First-principles data

Formula  Symmetry  System  Theory  Remark  Highest zone-center phonon [cm-1]
orthorhombic Tl2H2I3Br  Fmm2  +1% (001) biaxial strain  HISS  without LO-TO splitting  1812
monoclinic Mg2Ca2Sr2AsP3  Cm  [001], [010] shear strain component = +2.25%  r2SCAN  without LO-TO splitting  344
hexagonal Mo4GeSn3  P-6m2  -  r2SCAN  without LO-TO splitting  263
monoclinic Zn4SSeTe2  Cm  +3% [010] uniaxial strain, lateral dimensions fixed  r2SCAN  without LO-TO splitting  288
cubic MnPt  Pm-3m  -  PET-OMat-S (machine-learned potential)  not the ground state; without LO-TO splitting  194
tetragonal AlCu2Co2  I4/mmm  -  r2SCAN  doubtful: it relaxed to a cell whose proportions differ from the given one's by over 8%; without LO-TO splitting  360
tetragonal Al2AsSb  P-4m2  -  PET-OMAD-S (machine-learned potential)  without LO-TO splitting  349
monoclinic Ga2In3P2Sb3  C2  -  r2SCAN+D3(BJ)  without LO-TO splitting  339
cubic AgScRb2Cl6  Fm-3m  -  r2SCAN  without LO-TO splitting  310
Ge2S3  C2/m  -  r2SCAN+rVV10  without LO-TO splitting  354
RbTlPb2Cl6  R3  -  r2SCAN  without LO-TO splitting  240
rhombohedral Mo4Ta3  R-3m  -  PET-OMAD-S (machine-learned potential)  without LO-TO splitting  242